Calculated properties

Task: estimate the r2SCAN+rVV10 result for a surface Ga atom (bonded to 3 O, and to F of the adsorbate; 1.6 Å below the adsorbate-free surface's top heavy atom) beside reacted F2 (split into F (on Ga and Zn) and F (on Zn)) on clean amorphous InGaZnO₄ surface (coverage 0.86 per nm²) (remark: one small patch, and a learned potential made the glass; other products may be lower).
Answer: shortest bond length Ga-O 1.79 Å, longest bond length Ga-O 1.84 Å and bond length Ga-F (to the adsorbate) 1.87 Å